DFT results

crystal & space group & theory & remark & result \\
\hline
tetragonal Al$_5$PdSr & P4/mmm & r2SCAN meta-GGA & - & ε$_2$ at 0.5 eV excluding the intraband (Drude) term 27; ε$_2$ at 0.75 eV excluding the intraband (Drude) term 27; ε$_2$ at 1 eV excluding the intraband (Drude) term 25; ε$_2$ at 1.25 eV excluding the intraband (Drude) term 25; ε$_2$ at 1.5 eV excluding the intraband (Drude) term 31; ε$_2$ at 2 eV excluding the intraband (Drude) term 29 \\
tetragonal Bi$_4$Pd$_{15}$Zn & P4/mmm & r2SCAN meta-GGA & - & C$_{11}$ 190 GPa; C$_{12}$ 119 GPa; C$_{13}$ 128 GPa; C$_{33}$ 179 GPa; C$_{44}$ 52.6 GPa; C$_{66}$ 37.6 GPa \\
rhombohedral BiSn$_4$ & R$\bar{3}$m & r²SCAN+rVV10 & - & width of the energy range where the principal components of Re ε differ in sign 0.00 eV; avg. Im ε$_{inter}$ for λ from 800 to 2500 nm 54 \\
rhombohedral BClEu$_2$N$_2$ & R$\bar{3}$m & r2SCAN meta-GGA & - & ε$_2$ at 3 eV excluding the intraband (Drude) term 1.1; ε$_2$ at 5 eV excluding the intraband (Drude) term 2.4 \\
rhombohedral BiO$_6$Sr$_3$ & R$\bar{3}$ & r2SCAN meta-GGA & - & mean Sr Bader volume 17.6 Å3; mean Bi Bader volume 12.3 Å3; mean O Bader volume 16.6 Å3 \\
trigonal Al$_2$Ca$_2$Se$_5$ & P$\bar{3}$m1 & r²SCAN+rVV10 & - & valence-band separation E$_{v1}$ − E$_{v2}$ 0.00 eV \\
orthorhombic GdInTe$_3$Zn & Cmcm & r²SCAN+rVV10 & - & largest magnetic moment from the spin density integrated over an atomic sphere 7.03 μ_B; energy of the most stable non-altermagnetic spin configuration with respect to the most stable altermagnetic one -0.3 meV per magnetic atom \\
tetragonal F$_8$Li$_2$SrY & I$\bar{4}$ & r2SCAN meta-GGA & - & worst-axis ρ$_{0λ}$ 180 ×10⁻¹⁶ Ω m²; transport spin polarization -100 % \\
tetragonal CSc$_2$SnTi & P4/mmm & r2SCAN meta-GGA & - & magnetic moment per atom 0.00 Bohr magnetons per atom \\
rhombohedral Nb$_3$Pt$_2$Ti$_3$ & R32 & r2SCAN meta-GGA & - & Ti 3d electron count per atom (filled states) 2.9; barycentre of the filled part of the Ti 3d band referenced to the Fermi energy -1.56 eV; Nb 4d electron count per atom (filled states) 4.4; barycentre of the filled part of the Nb 4d band referenced to the Fermi energy -2.02 eV; Pt 5d electron count per atom (filled states) 8.7; barycentre of the filled part of the Pt 5d band referenced to the Fermi energy -4.29 eV \\
rhombohedral Hf$_2$Rh$_3$Sn$_2$ & R3m & r2SCAN meta-GGA & metallic, and in good metals electrons carry most of the heat & B/G 2.82; compressional wave velocity 4.63 km/s; transverse elastic wave velocity v$_t$ 2.27 km/s; average sound speed v$_{avg}$ 2.55 km/s; θ$_D$ 288 K; κ$_L$,min 0.73 W m-1 K-1 \\
hexagonal FeP$_2$Zr$_6$ & P$\bar{6}$2m & r2SCAN meta-GGA & - & logarithmic volume derivative of the magnetic moment 3.35; bulk modulus under hydrostatic loading 123 GPa \\
tetragonal CuRh$_4$Zr$_5$ & P4/mmm & r2SCAN meta-GGA & - & electric field gradient V$_{zz}$ at Cu 2.69 ×10²¹ V/m²; asymmetry parameter η of the Cu EFG tensor 0.00; magnitude of the Cu quadrupole coupling constant 14.3 MHz; highest ν$_{NQR}$(Cu) 7.17 MHz \\
monoclinic CoMgO$_7$P$_2$ & C2 & r²SCAN+U & - & energy above hull (E$_{hull}$) 5 meV per atom; calculated density 3.61 g/cm3 \\
orthorhombic CuIrLa$_2$Mg$_4$ & Amm2 & r2SCAN meta-GGA & metallic, and in good metals electrons carry most of the heat & B/G 2.38; compressional wave velocity 3.98 km/s; transverse elastic wave velocity v$_t$ 2.06 km/s; average sound speed v$_{avg}$ 2.31 km/s; θ$_D$ 242 K; κ$_L$,min 0.56 W m-1 K-1 \\
hexagonal Mn$_6$Sn$_6$Tm & P6/mmm & r2SCAN meta-GGA & - & bulk modulus K 65 GPa \\
tetragonal GdIrRuSi$_2$ & I$\bar{4}$m2 & r2SCAN meta-GGA & - & Fermi-level DOS including spin-orbit effects 0.32 per eV per atom \\
monoclinic Br$_6$PbRb$_2$Sr & P2$_1$/c & r²SCAN+rVV10 & - & magnitude of the Sr quadrupole coupling constant 6.94 MHz; highest ν$_{NQR}$(Sr) 1.15 MHz; electric field gradient V$_{zz}$ at Pb 2.92 ×10²¹ V/m²; asymmetry parameter η of the Pb EFG tensor 0.51 \\
CuAu2Al2 & Pmmn & r2SCAN meta-GGA & - & spectral reflectance R(λ) at 450 nm 42 %; spectral reflectance R(λ) at 550 nm 61 %; spectral reflectance R(λ) at 633 nm 77 %; spectral reflectance R(λ) at 650 nm 80 % \\
hexagonal AuGaY & P6$_3$/mmc & r2SCAN meta-GGA & - & calculated E$_g$ (with SOC) 0.00 eV \\
monoclinic Cl$_8$H$_2$MnPb & C2/m & r²SCAN+U+rVV10 & - & Pb 6s electron count per atom (filled states) 2.0; barycentre of the filled part of the Pb 6s band referenced to the valence band edge E$_v$ -6.14 eV; Pb 6p electron count per atom (filled states) 1.2; Mn 3d electron count per atom (filled states) 5.0; barycentre of the filled part of the Mn 3d band referenced to the valence band edge E$_v$ -4.03 eV; H 1s electron count per atom (filled states) 0.5 \\
La2Rh2AsPO2 & P4mm & r2SCAN meta-GGA & - & mean Bader charge on lanthanum atoms 2.00 e; mean Bader charge on rhodium atoms -0.25 e; mean Bader charge on arsenic atoms -0.40 e; mean Bader charge on phosphorus atoms -0.41 e; mean Bader charge on oxygen atoms -1.35 e \\
trigonal C$_6$H$_{16}$ClN & P31c & r²SCAN+rVV10 & - & mean Bader charge on carbon atoms 0.11 e; mean Bader charge on hydrogen atoms 0.07 e; mean Bader charge on nitrogen atoms -1.07 e; mean Bader charge on chlorine atoms -0.78 e \\
orthorhombic Cl$_5$N$_2$Sr$_4$ & Immm & r²SCAN+rVV10 & - & electron effective mass m* 5.90 m₀ \\